At the r²SCAN level, K2PtS2 (Immm) shows a density of 4.64 g/cm³, an energy above competing phases of -107 meV/atom and a cohesive energy of 3.78 eV/atom.
According to r²SCAN+rVV10, Ba3Se2F2 (R-3m) has a net magnetic moment of 0.00 μB per atom.
According to our DFT code (PBEsol), Si: silicon with 3 Si removed, in charge state −2, structure 214ba9 has an energy from the start of -1.70 eV.
At the r²SCAN level, Cu9Rb2S6 (P2) shows a density of 4.71 g/cm³, an energy above competing phases of 27 meV/atom, a cohesive energy of 3.67 eV/atom and a states at Fermi level of 0.31 per eV per atom.
According to GGA-PBE, Ga2Th3 (P4/mbm) has a density of 10.25 g/cm³, an energy above competing phases of 23 meV/atom, a cohesive energy of 5.23 eV/atom and a states at Fermi level of 1.46 per eV per atom.
According to r²SCAN, Al4LaBa (P6/mmm) has a density of 3.71 g/cm³, an energy above competing phases of 29 meV/atom, a cohesive energy of 3.78 eV/atom and a states at Fermi level of 0.38 per eV per atom.
At the HSE level, Li2BaI4 (I422) shows a calculated least direct gap of 4.60 eV.
According to our DFT code (PBEsol), TiN: the TiN(001) surface with 2 Cl and 1 H added, and 1 Ti removed, structure 66dab0 has an energy from the start of -2.11 eV.
According to r²SCAN, the (10-2) surface of CaScGe2 (P21/m) has a work function of 2.94 eV.
At the PET-MAD, on a structure that it relaxed and DFT didn't level, the HfSiS (001) surface (P4/nmm) shows an adsorption energy of H by a learned potential, which relaxed the structure of 0.83 eV.
At the vdW-DF-cx level, the SnCs2O3 (311) surface (Cmcm) shows a surface energy of 0.49 J/m².
According to GGA-PBE, CuZrSi2 (P4/nmm) has a net magnetic moment of 0.00 μB per atom.
According to r²SCAN, the Ni2LaAs2 (103) surface (I4/mmm) (no spin) has a surface energy of 0.68 J/m².
According to VASP (PBEsol with hybrid band edges), SnO, doped with 10^19.25 cm⁻³ Na, grown at 700 °C with anion share 1 has a log10 of the holes per cm³ of 19.09, an acceptor level of 0.0606 eV, a log10 of the compensating charge per cm³ of 15.86 and a supersaturation of -0.0342 eV.
At the r²SCAN level, BaTaAsO5 (Pnma) shows a density of 6.26 g/cm³ and a cohesive energy of 6.04 eV/atom.
According to r²SCAN, ZrIrCuSn (F-43m) has a formation energy of -0.53 eV per atom.